When an atomically thin sheet of monoclinic Zr₂SSe₂Te (space group #8) (2 layers) is calculated with rev-vdW-DF2 (remark: doubtful), the work function is 5.20 eV.
When a (010)-oriented surface of orthorhombic CoPt₃Ni₂ (space group #65) (5.7 Å film) is calculated with DFT-PBEsol, the mean distance to the nearest neighbour is 2.572 Å, the distance between the film's outermost nuclei is 3.733 Å and the shortest distance between two atoms is 2.554 Å.